Computed values

r²SCAN on HSE06 geometries predicts that a pair made of an As-on-Si substitution and a vanadium-on-Si substitution in 4H-SiC (4H polytype, charge 0, spin 1, on the hexagonal site of Si and the quasi-cubic site of Si, about Cs symmetry, nucleus: Si with 4 C at 1.85 to 1.90 Å, 3.02 Å from the atom with the most spin, mean of 2 alike) has a spin-up minus spin-down electron count in the atom's Voronoi cell of 0.011 electrons.
r2SCAN meta-GGA gives an O atom (bonded to 2 In and 1 Zn; 3.49 Å from the defect) at an O vacancy holding one H (charge -1; as H on metal; the missing O was bonded to 2 In and 1 Ga; nearest metals Ga at 1.6 Å, In at 1.6 Å, In at 2.8 Å, Ga at 3.2 Å and Zn at 3.5 Å) in a-In–Ga–Zn–O with cation ratio In:Ga:Zn = 2:1:2 (remark: such values missed their lab check; a learned potential made the glass; it may ionize in a larger cell; metals trap two of the electrons, and in HSE06 such forms are almost never as stable as charge +1) an oxygen-17 quadrupolar coupling C_Q of -2.16 MHz and an electric field gradient asymmetry parameter of 0.39.
LC-ωPBE-D3(BJ)/SMD//B3LYP-D4 gives wet-etch cleavage of the Ge–O bond of Ge(GeH3)2(OH)–OGeH3 (Ge native-oxide cluster model) by H3PO4(aq) (3 additional explicit water molecules, 1 M etchant, associative mechanism) (remark: this method missed its lab check) a Gibbs energy ΔG of the post-reactive complex relative to the reactants at infinite separation (25 °C) of -4.0 kJ mol⁻¹.
r²SCAN ΔSCF on r²SCAN+rVV10 geometries predicts that a surface Zr atom (bonded to 6 O, and to N of the adsorbate; 1.4 Å below the adsorbate-free surface's top heavy atom; one of 2 alike) beside intact adsorbed N2H4 on clean m-ZrO2(-111) (adsorbed at an areal density of 0.75/nm²) (remark: its lab check passed, but had no case like this; less sure for a transition metal in a compound) has a ΔEB(Zr 3d5/2) relative to the substrate line of 0.02 eV, a Zr 3d5/2 initial-state shift vs. the substrate line of -0.04 eV and a final-state (screening) contribution to the Zr 3d5/2 binding energy shift from the substrate line of 0.06 eV.
r2SCAN meta-GGA predicts that a Zn atom (bonded to 4 O; to 5 O without the defect; 2.37 Å from the defect) at an O vacancy holding one H (charge -1; as H on metal; the missing O was bonded to 4 Zn; nearest metals Zn at 1.6 Å, Zn at 1.8 Å, Zn at 1.8 Å, Zn at 2.5 Å and Zn at 3.4 Å) in non-crystalline Ga-Zn oxide of metal composition Ga:Zn = 1:5 (remark: not checked against measurements; a learned potential made the glass; metals trap two of the electrons, and in HSE06 such forms are almost never as stable as charge +1; without the cell's charged background, about 0.2 eV higher per unit of positive charge; with the core hole its sign may differ) has an initial-state ΔBE(Zn 1s) vs. the Zn mean in the defect-free film of -0.05 eV and an initial-state chemical shift of the Zn 1s XPS binding energy from the same atom's defect-free value of 0.14 eV.
harmonic transition-state theory on r²SCAN+rVV10//rev-vdW-DF2 gives surface reaction SiH3CH3* → CH3* + SiH3* over Si-terminated tetragonal WSi2(112) pre-covered by 8.0 Cl atoms per square nanometre (surface cell area 1.24 nm²) (remark: the same calculation in rev-vdW-DF2 missed its lab check on clean surfaces' barriers; the surface itself rearranges; the layer rearranges into a lower form than its reference; the layer has a lower arrangement that the search missed; counts from the reactant's rearranged layer; the top may be too high, as its layer is in a higher form than the reactant's; may include a further rebuilding of the surface; only an estimate, as no saddle converged) a log10 of the forward rate constant in s⁻¹ at 200 °C of -23.3, a log10 of the forward rate constant in s⁻¹ at 300 °C of -17.5 and a log10 of the forward rate constant in s⁻¹ at 400 °C of -13.4.
r²SCAN on r²SCAN+rVV10 geometries predicts that a slab model of the orthorhombic Pca21 ZrO2 (001) surface (free-standing, 6 cation layers) (polar c axis, 1 × 2 in-plane cell, 2 OH⁻/H⁺ pairs (OH⁻ added to the positive face, H⁺ to the negative face), Ta_Zr and N_O co-doping at 1 and 1 per 53 Å² cell, dopants at the positive face in its outermost cation layer) (remark: the same calculation in r2SCAN+rVV10 missed its lab check; includes a lasting rearrangement of the host) has a segregation energy relative to the film centre, negative if favourable of -1.154 eV per Ta.
r²SCAN+rVV10 predicts that polar orthorhombic (Pca21) ZrO2 with Ce on 12.5% of the cation sites ((001) film at -2% biaxial strain, one quasi-random Zr28Ce4O64 cell, uniform polarization reversal with oxygen crossing the cation planes, through Pbcm) (remark: this method missed its lab check; real films switch at far lower fields) has an ideal coercive field from the steepest point of the switching energy profile, forward of 13.9 MV/cm and an intrinsic coercive field for backward switching, from the steepest slope of the energy path of 12.9 MV/cm.
HSE06 hybrid DFT gives a Si–vacancy defect pair (Si_As–V_Ga) in zinc-blende GaAs (μ_tot(q = 0) = 0 μB, μ_tot(q = -1) = 1 μB) (remark: it has rearranged away from the named sites; the same atoms are lower as another defect; one charge is never the lowest (negative U)) a configuration coordinate displacement ΔQ for the 0/-1 transition of 12.18 amu^½ Å and a maximum atomic displacement between charge states 0 and -1 of 1.66 Å.
r²SCAN+rVV10 predicts that SiH3(NMe2) adsorbed on zinc-blende ZnS(110), with one H2S for each top Zn, a third of them split into SH and H (molecularly adsorbed at 0.82 per nm²) (remark: the surface is metastable, as it has a lower form; at best metastable, as a reacted form is lower in r2SCAN+rVV10) has a shortest H···N hydrogen-bond distance (surface S-H donor) of 1.65 Å, a largest change in Si-N bond length on adsorption of 0.035 Å, a largest change in Si-H bond length on adsorption of -0.016 Å and a largest change in C-N bond length on adsorption of 0.015 Å.
r²SCAN+rVV10 predicts that a surface In atom (bonded to 5 O, and to Cl of the adsorbate; 1.0 Å below the adsorbate-free surface's top heavy atom; one of 2 alike) beside reacted TaCl5 (split into Cl4Ta (on In and O) and Cl (on In)) on bare bixbyite In2O3(111) (coverage 0.56 per nm²) (remark: other products may be lower) has a shortest In–O bond length of 2.09 Å, a d_max(In–O) of 2.29 Å and a d(In–Cl_ads) of 2.52 Å.
HSE06 hybrid DFT predicts that a Fe–Li defect pair (Fe_Ga–Li_i) in hexagonal GaN (most favourable atomic arrangement for each defect charge) (remark: not checked against measurements) has a relaxation volume (charge state +1, electron reservoir at the VBM) of 5.9 Å³, a trace of the relaxation volume tensor for q = +1, EF at the CBM of 12.0 Å³, a strain derivative of the defect formation energy, dE_f/dε, for biaxial tension in the (001) plane, q = +1, EF at the VBM of -146 meV/%, a strain derivative of the defect formation energy for uniaxial stress along [100] (tensile strain positive), charge state +1, EF at the VBM, minimum over defect orientations of -51 meV/% and a maximum strain derivative of the defect formation energy over orientations, uniaxial tension along [100], charge state +1, Fermi level at the VBM of -47 meV/%.
r²SCAN+rVV10 predicts that the band of the C-O stretch of CO bonded to Ru (the higher in wavenumber of 2 such; one mode per cell) at the reacting site after the step O-H* + RuCpEt(CO)2 → O-Ru(C5H5)(CO)2* + C2H6 on OH-terminated α-cristobalite SiO2(101) with 4.9 single Si-OH groups per nm² (cell area 1.6 nm²) (remark: not checked against measurements; the product may have lower forms) has a surface-normal component of the infrared intensity per cell of 0.1 km/mol.
HSE06 hybrid DFT gives a Ti-on-Hf substitution (Ti_Hf) in hafnium zirconium oxide (HfZrO4) [Pc] (μ_tot(q = +2) = 2 μB, μ_tot(q = +1) = 1 μB) (remark: the same atoms are lower as another defect; the host also self-traps holes; such barriers missed their lab check, and real ones can be far lower) a height of the crossing point above the initial-state minimum in the configuration coordinate diagram, hole capture at q = +1 of 0.13 eV.
r²SCAN on HSE06 geometries gives Be on C's site next to Sn on C's site in C [Fd-3m] (charge -1, spin 1/2, about C3v symmetry, nucleus: Be with 6 C at 1.62 to 2.06 Å and 1 Sn at 1.96 Å, part of the defect and with the most spin) an isotropic hyperfine coupling constant for ⁹Be of -35.0 MHz, an axial component b of the beryllium-9 hyperfine tensor (A∥ = A_iso + 2b) of -4.02 MHz, a ⁹Be nuclear quadrupolar coupling constant CQ of 1.65 MHz and a spin-up minus spin-down electron count in the atom's Voronoi cell of 0.206 electrons.
harmonic transition-state theory on r²SCAN+rVV10//rev-vdW-DF2 gives the reaction SiHCl3* → SiCl3* + H* on Si-terminated C54-TiSi2(111) precovered with 4.4 CH3CH(CH3)O per nm² (1.36 nm² cell) (remark: the same calculation in rev-vdW-DF2 missed its lab check on clean surfaces' barriers; the layer has a lower arrangement that the search missed; the barrier may be too high, as the path starts above the reactants' lowest state; the surface itself rearranges; counts from the reactant's rearranged layer; the top may be too high, as its layer is in a higher form than the reactant's; the search may have missed a lower arrangement of the layer; the barrier may be too low, as DFT didn't follow the whole path; may be too fast, as any rise to the separated fragments isn't counted) a log10 of the reactive sticking coefficient at 300 °C, neglecting site blocking by the layer of -15.8.
RPBE//rev-vdW-DF2 gives the decomposition of CH3OH* to CH3O* + H* over Mo(321) in the presence of coadsorbed cyclopentadienyl (Cp) at 2.4 nm⁻² (surface cell area 1.67 nm²) (remark: the layer has a lower arrangement that the search missed; the reactant is unbound in this method, so this means little) an Ea from the adsorbed reactant of 0.41 eV.
LAK on r²SCAN geometries gives an O atom (bonded to 4 In; 3.09 Å from the defect) at an O vacancy holding one H (charge +1; as H on metal; the missing O was bonded to 3 In and 1 Zn; nearest metals In at 2.1 Å, In at 2.2 Å, In at 2.6 Å, Zn at 3.3 Å and In at 3.4 Å) in non-crystalline In-Zn oxide of metal composition In:Zn = 5:1 (remark: such values missed their lab check; a learned potential made the glass) an oxygen-17 quadrupolar coupling C_Q of 1.74 MHz.
ωB97M-V//r²SCAN+rVV10 predicts that the ligand transfer Cl* + Hhfac → hfac* + HCl, which hands hfac to a top Hf atom (originally bonded to 4 O and 3 Cl) on chlorinated (-111)-oriented slab of monoclinic HfO2 with 9.2 × 10¹⁴ chlorine atoms per cm² (1.31 nm² surface cell) (remark: r2SCAN+rVV10 missed its lab check on barriers; a far lower form of the product probably exists; a lower path may exist; includes the strain of a crowded layer; the saddle may be that of another motion) has a reverse activation barrier relative to the adsorbed products of 0.75 eV.
HSE06 hybrid DFT predicts that F_i point defect near the interface of a-HfO2 on a-In3GaZn2O8 (amorphous HfO2 layer, 0.6 Å away from interface 2, bonded to 1 hafnium atom(s) when the charge is +1 and 2 when it is -1) (remark: one site in one model; a metastable level; includes a wider rearrangement of the stack; involves a charge at which the stack's own anions bond to each other; not converged with the cell's size; this method missed its lab check; includes rebonding) has a configuration coordinate displacement ΔQ for the +1/0 transition of 18.1 amu^½ Å.
r²SCAN+rVV10 gives a free-standing (-111) film of 6 cation layers cut from monoclinic (P21/c) Hf0.5Zr0.5O2 (Hf and Zr in alternate planes, bare, doped with 2 Lu for Hf and 1 O vacancy per 44 Å² cell, dopants in the outermost cation layer) (remark: not checked against measurements) an average effective coordination number of Lu of 5.35, a mean Lu bond distance of 2.201 Å, an average Bader effective charge of Lu of 2.12 e, a min. Lu–Lu pair distance of 3.45 Å, a shortest Lu–V_O distance of 2.18 Å and a mean change of the bond vectors well away from the dopants of 0.00 Å.
HSE06 ΔSCF on r²SCAN geometries gives the metal atom (of those within 4 Å) whose 1s level changes most at interstitial H (charge +1) in amorphous InGaZnO4 of low density (5.24 g/cm³) (remark: not checked against measurements; a learned potential made the glass; some sites include a lasting rearrangement of the glass) a 1σ of the Zn 2p CLS (N = 16 sites with Zn as that atom) of 0.33 eV.
BEEF-vdW on rescaled rev-vdW-DF2 geometries gives outward F diffusion at Nb(110) (1.6 F atoms/nm², from the most stable subsurface site within 2.15 Å of the surface to the most stable surface site) (remark: not checked against measurements) an overall classical barrier height (ZPE excluded) of 0.23 eV.
r2SCAN meta-GGA predicts that In diffusion in bulk Ru (remark: this method missed its lab check) has a ΔE_sub of In relative to the most stable In state there of 0.00 eV and an energy of the In–vacancy complex on Ru sites above the most stable In configuration there of 2.29 eV.
r2SCAN meta-GGA predicts that a Rh-on-Y substitution (Rh_Y) in rhombohedral YOF has a Bader charge of the Rh atom in charge state -3 of 0.07 e and a Bader charge of the Rh atom in charge state -4 of -0.44 e.
r2SCAN meta-GGA gives antipolar orthorhombic (Pbca) ZrO2 with uncompensated vacancies on 3.12% of the O sites (clamped to the polar phase's (001) plane at -2% biaxial strain, in its own lowest orientation, Zr32O62 cell) (remark: not checked against measurements) a minimum pseudocubic lattice parameter of 4.972 Å, a length of the middle pseudocubic axis of 5.177 Å and a longest pseudocubic axis of 5.270 Å.
RPBE ΔSCF on r²SCAN+rVV10 geometries predicts that an N atom (bonded to 2 H and C, and to W of the surface) of intact adsorbed BuNH2 on bare W(110) (coverage 0.88 per nm²) (remark: its lab check passed, but had no case like this) has a N 1s binding energy (referenced to the Fermi level, calibrated to one measured line) of 400.01 eV.
HSE06 on r²SCAN+rVV10 geometries predicts that polar orthorhombic (Pca21) HfO2 with Al on 12.5% of the cation sites and compensating vacancies on 3.12% of the O sites ((001) film at 0% biaxial strain, one quasi-random Hf28Al4O62 cell, lowest unconstrained path found for polarization reversal in 32 formula units) (remark: a more distorted form of the stress-free polar phase is lower) has a calculated bandgap energy (at the transition state) of 5.78 eV.
HSE06 on r²SCAN geometries gives an O atom (bonded to 2 In and 2 Ga at 1.88 to 2.38 Å) in amorphous In-Ga oxide (In:Ga = 1:1) (defect-free, quenched sample 5) (remark: such values missed their lab check; a learned potential made the glass; the sign means little, as η is near 1) an oxygen-17 quadrupolar coupling C_Q of 3.14 MHz.
r2SCAN meta-GGA predicts that a Ga atom (bonded to 4 O; 3.29 Å from the defect) at an O vacancy (charge 0; the missing O was bonded to 2 Ga and 1 Zn; nearest metals Ga at 1.5 Å, Ga at 1.5 Å, Zn at 2.3 Å, Ga at 2.9 Å and Ga at 3.3 Å) in non-crystalline Ga-Zn oxide of metal composition Ga:Zn = 2:1 (remark: not checked against measurements; a learned potential made the glass; with the core hole its sign may differ) has an initial-state ΔBE(Ga 1s) vs. the Ga mean in the defect-free film of -0.09 eV and an initial-state chemical shift of the Ga 1s XPS binding energy from the same atom's defect-free value of 0.08 eV.
HSE06 hybrid DFT gives the Ni_W-V_Se defect pair in a free-standing 2H-WSe2 monolayer (remark: a hybrid suits the metal reservoir poorly; a lower bound, as the guest's own compounds aren't counted; not checked against measurements) a formation energy in charge state 0, W-rich conditions, with Ni in equilibrium with fcc Ni of 3.97 eV and a formation energy in charge state 0, Se-rich conditions, with Ni in equilibrium with fcc Ni of 2.99 eV.
HSE06 on r²SCAN geometries gives beryllium telluride (BeTe) [F-43m] ([111] tensile deformation with full transverse and shear relaxation) (remark: the same calculation in r2SCAN missed its lab check) a tensile σ_ideal (estimated at r2SCAN ε_peak) of 10.3 GPa.